Calculated properties

methyl-terminated amorphous SiO2 with residual OH (2.8 Si-CH3 and 1.4 OH per nm²), a model of SiOCH, reaction O-H* + BuCCH → O-(BuCCH·H)* (BuCCH = 1-hexyne), 1.45 nm² supercell, gas pressure 10 Pa | transition-state theory on ωB97M-V//r2SCAN+rVV10 (remark: r2SCAN+rVV10 missed its lab check on sticking probabilities; one patch of a glass that a learned potential made; the slab may have a lower form) | lg(r_net / s⁻¹) per site, competing pathways excluded, T = 150 °C -17.9 | lg(r_net / s⁻¹) per site, competing pathways excluded, T = 250 °C -14.7 | lg(r_net / s⁻¹) per site, competing pathways excluded, T = 350 °C -12.5 | lg(r_net / s⁻¹) per site, competing pathways excluded, T = 450 °C -10.9
W(110) (clean surface), reaction MoO2Cl2 → MoO2Cl* + Cl* at a full inhibitor layer of trimethoxy(propyl)silane (bound by Si(nPr)(OMe)3 → SiC5H13O2* + CH2O* + ½ H2; 2.0 per nm²), 1.48 nm² supercell, gas pressure 10 Pa | transition-state theory on rev-vdW-DF2//r2SCAN+rVV10 (remark: not checked against measurements; the adsorbed precursor is ionized, so this holds only at about one per cell; the inhibitors move aside, over an unknown barrier; the product can fall back, so it assumes a further step that takes 1 s; with estimated vibrations) | lg(r_net / s⁻¹) per site, competing pathways excluded, T = 250 °C 3.5 | lg(r_net / s⁻¹) per site, competing pathways excluded, T = 400 °C -0.3 | lg(r_net / s⁻¹) per site, competing pathways excluded, T = 550 °C -2.8
NH2/NH-terminated amorphous Si3N4 (4.3 NH2/nm², 4.3 NH/nm²), reaction N-H* + HfCl4 → N-HfCl3* + HCl at a full inhibitor layer of dichlorodimethylsilane (bound by SiMe2Cl2 + H* → SiC2H6Cl* + HCl; 2.6 per nm²), less one molecule per cell,, 1.16 nm² supercell, gas pressure 10 Pa | transition-state theory on HSE06-D3(BJ)//r2SCAN+rVV10 (remark: not checked against measurements; from a constrained structure, not a true saddle; its edge-sharing tetrahedra may be unusually reactive; one patch of a glass that a learned potential made; the products lie above the transition state; the slab has a lower form; with estimated vibrations) | lg(r_net / s⁻¹) per site, competing pathways excluded, T = 150 °C -2.4 | lg(r_net / s⁻¹) per site, competing pathways excluded, T = 250 °C 1.2 | lg(r_net / s⁻¹) per site, competing pathways excluded, T = 350 °C 3.3
Ru(0001) (clean surface), reaction Ru(EtCp)2 → C14H17Ru* + H* (by C-H scission; Ru(EtCp)2 = bis(ethylcyclopentadienyl)ruthenium) at a full inhibitor layer of butanethiol (bound by BuSH → C4H9S* + ½ H2; 5.7 per nm²), 1.57 nm² supercell, gas pressure 10 Pa | transition-state theory on r2SCAN+rVV10 (remark: not checked against measurements; a structure isn't fully relaxed; from a constrained structure, not a true saddle; the final products' energy is unknown; with estimated vibrations) | lg(r_net / s⁻¹) per site, competing pathways excluded, T = 150 °C -53.7 | lg(r_net / s⁻¹) per site, competing pathways excluded, T = 250 °C -43.7 | lg(r_net / s⁻¹) per site, competing pathways excluded, T = 350 °C -36.9